Compound & Symmetry & Case & Functional & Remark & Result \\
\hline
IrAl & #221 & free-standing (110) slab, 0.64 nm thick,, 3 atomic layers & r²SCAN & - & density of states at the Fermi level 0.515 states/(eV atom) \\
Ir & Fm-3m & randomly placed Al atoms on Ir sites, 5.8 per 100 lattice sites & LDA on PBEsol geometries & - & density of states at the Fermi level 0.87 states/(eV atom) \\
CoSi$_2$ & #225 & free-standing (111) slab, 0.51 nm thick,, 5 atomic layers, both faces Si-terminated and cut 1.53 Å above the next Si layer & RPBE on rescaled r2SCAN geometries & - & density of states at the Fermi level 0.557 states/(eV atom) \\
WSi$_2$ & #139 & freestanding [001]-oriented nanowire, 0.63 nm in diameter,, 18 atoms per repeat, as W6Si12 & RPBE on rescaled r2SCAN geometries & - & density of states at the Fermi level 0.641 states/(eV atom) \\
RuAl & Pm-3m & randomly placed Cu atoms on Ru sites, 6.1 per 100 lattice sites, or 12% of the Ru sites & r2SCAN on PBEsol geometries & - & density of states at the Fermi level 0.60 states/(eV atom) \\
Rh & Fm-3m & free-standing 1.1 nm thick (111) film, 5 atomic layers & PBEsol on rescaled r2SCAN geometries & functionals differ widely on its moments & density of states at the Fermi level 1.56 states/(eV atom) \\
Al3Sc & Pm-3m & free-standing 1.89 nm thick (111) film, 8 atomic layers & r²SCAN & - & density of states at the Fermi level 0.365 states/(eV atom) \\
MoSi2 & I4/mmm & free-standing 0.59 nm thick (101) film, 6 atomic layers, both faces Si-terminated and cut 0.99 Å above the next Mo layer, with 7.4 H atoms/nm² adsorbed in an ordered layer on the top face & RPBE on rescaled r2SCAN geometries & - & electronic density of states D(E$_F$) per atom of the conducting material 0.401 states/(eV atom) \\